Calculated properties

formula; case; method; remark; result
an extra Co atom in amorphous La2O3; Fermi level at mid-gap; DD-PBE0 on r2SCAN geometries; "not checked against measurements; a learned potential made the glass"; lowest-energy charge state 2 e
zinc oxide; pair made of a substitutional Li impurity at the Zn site and a substitutional S impurity at the O site, charge 0, spin 1/2, about Cs symmetry, nucleus: O with 4 Zn at 1.95 to 1.99 Å, 3.34 Å from the atom with the most spin, mean of 2 alike; PBEsol on HSE06 geometries; this charge is never the stable one; "¹⁷O Fermi contact term -3.06 MHz; ¹⁷O anisotropic HFCC A_aniso (A∥ = A_iso + 2A_aniso) -6.26 MHz; quadrupolar coupling constant χ of oxygen-17 -0.77 MHz; ∫(ρ↑ − ρ↓) dV over the atom's Voronoi cell 0.038 electrons"
a-InGaZnO4 terminated by OH at an areal density of 6.9 nm⁻²; "band of the bend of OH bonded to Ga and In (the highest in wavenumber of 4 such; one mode per cell) at the reacting site before the step O-H* + O-WF5* → (O)2WF4* + HF (earlier: WF6 binds at O-H and loses F as HF), in-plane cell area of 1.2 nm²"; PBEsol; "not checked against measurements; one small patch, and a learned potential made the glass"; infrared band strength per cell for out-of-plane polarisation 3.4 km/mol
interstitial H in amorphous In-Ga-Mg oxide (In:Ga:Mg = 1:1:1); 154-atom sample no. 5; HSE06 (relaxed in HSE06) + transition-state theory with r2SCAN prefactors; "a learned potential made the glass; the activation energy is too high, to judge by measurements on In-Ga-Zn oxides"; "log10 D (cm²/s) at 100 °C, q = +1 -26.2; log10 D (cm²/s) at 200 °C, q = +1 -20.6; log10 D (cm²/s) at 300 °C, q = +1 -16.9; log10 D (cm²/s) at 400 °C, q = +1 -14.4"